Calculated properties

Calculations on the reaction [C7H6O]* + Ru(tmm)(CO)3 → [C7H6O]Ru(tmm)(CO)2* + CO (Ru(tmm)(CO)3 = tricarbonyl(trimethylenemethane)ruthenium) at a full inhibitor layer of benzaldehyde (bound by benzaldehyde → benzaldehyde*; 2.2 per nm²) on TiN(100) (clean surface) (in-plane cell area 1.78 nm²) with rev-vdW-DF2//r2SCAN+rVV10 (remark: not checked against measurements; its electronic state is in doubt; other bonds change too) yield an E(adsorbed products) − E(separated reactants) of 0.84 eV and an overall reaction energy, separated reactants to separated products of 0.96 eV.
Calculations on the reaction [C6H13S]* + HfCl4 → Cl* + [C6H13S]HfCl3 at a full inhibitor layer of hexanethiol (bound by HexSH → C6H13S* + ½ H2; 6.1 per nm²) on bare W(110) (1.48 nm² cell, gas at 10 Pa) with transition-state theory on r2SCAN+rVV10 (remark: not checked against measurements; a higher saddle may lie on the way; an unconfirmed saddle; with estimated vibrations) yield a log10 of the first-order pre-exponential factor for reaction of the adsorbed species in s⁻¹ at 250 °C of 11.3.